First-principles data

Co2AsTe2 (space group P63/mmc) by r2SCAN+rVV10 => absorption of a small sphere in water (400 to 700 nm) 15 μm²/μm³, absorption of a small sphere in water (700 to 1350 nm) 4.7 μm²/μm³
ScSnTe3 (space group P21/m) by r2SCAN+rVV10 => states at the Fermi level 0.55 per eV per atom
Cs2WBr2F4 (space group I4/mmm) by r2SCAN+U+rVV10 => largest spin moment within a sphere 0.89 μB
K3SmGa3B12S12I (space group P6322) by HSE06 (remark: 4f levels left out) => calculated band gap 3.45 eV [lab value: optical gap 2.35 eV (diffuse reflectance)]
MgGa6 (space group P4/nbm) by r²SCAN => elastic constant (C11) 69.3 GPa, elastic constant (C12) 46.4 GPa, elastic constant (C13) 52.7 GPa, elastic constant (C33) 115 GPa, elastic constant (C44) -0.2 GPa, elastic constant (C66) 17.5 GPa
Mg3Ga6Al (space group Immm) by r²SCAN => plasma frequency 6.53 eV, rms Fermi velocity 9.54 ×10⁵ m/s, resistivity times mean free path 11.9 ×10⁻¹⁶ Ω m², lowest plasma frequency 5.30 eV, highest plasma frequency 7.40 eV, resistivity times mean free path along best axis 9.89 ×10⁻¹⁶ Ω m²
C16H12Cd3N2O16 (space group P-1) by HSE06 => calculated least direct gap 4.06 eV, calculated band gap with spin-orbit coupling 4.05 eV
Ba4Au3S (space group Pm) by r²SCAN => states at the Fermi level per eV per atom of its element (Ba 5d) 0.42, states at the Fermi level per eV per atom of its element (Au 5d) 0.018, states at the Fermi level per eV per atom of its element (S 3p) 0.061